{"formula": "In-site Al near the a-HfO₂/a-In₃GaZn₂O₈ interface", "case": "distance from interface 1 into the amorphous In₃GaZn₂O₈: 3.3 Å", "xc": "HSE06", "remark": "one site in one model; a metastable level; the glass itself may hold the carrier; this method missed its lab check", "+1/0 trap level above the valence band edge of amorphous In₃GaZn₂O₈ [eV]": 0.18}
{"formula": "oxygen vacancy near the a-Al₂O₃/a-In₃GaZn₂O₈ interface", "case": "0.4 Å from interface 2 in a-Al₂O₃, coordinated by 2 Al and 2 Zn", "xc": "r2SCAN", "remark": "one site in one model; one charge is only metastable; the same calculation in HSE06 missed its lab check", "+1/0 trap level above the valence band edge of amorphous In₃GaZn₂O₈ [eV]": 1.32}